DFT results

CH3-terminated α-cristobalite SiO2(101) (4.9 Si-CH3/nm²), surface Si atom (bonded to 3 O, and to Cl of the adsorbate; 2.3 Å below the adsorbate-free surface's top heavy atom) beside reacted Cl2 (split into CH3Cl (with CH3 from the slab, with no bond to the surface) and Cl (on Si)), areal coverage of 0.61 per square nanometer / r²SCAN+rVV10 (remark: other products may be lower) / d_min(Si–O): 1.60 Å / Si-O bond length (max): 1.61 Å / r(Si_surf–Cl_ads): 2.05 Å